Computed values

DFT-HSE06 run on monoclinic barium cerium technetium nitride (BaCeTcN4) [P2_1/m, #11] finished: theoretical minimum direct energy gap = 1.93 eV
r²SCAN+rVV10 run on triclinic C34H32N2S2 [P-1, #2] finished: occupation n_2p per C atom = 2.8, C 2p-band center vs. VBM (occupied states) = -5.24 eV, occupation n_1s per H atom = 0.7, H 1s-band center vs. VBM (occupied states) = -5.87 eV, occupation n_2p per N atom = 3.5, N 2p-band center vs. VBM (occupied states) = -4.39 eV